When the $\mathrm{Zr_{Si}}$ defect in tantalum disilicide (TaSi$_{2}$) (P6$_{2}$22) is calculated with DFT-r2SCAN (remark: not checked against measurements), the heat of solution of zirconium (references: bulk Zr and bulk Si) is 2.03 eV.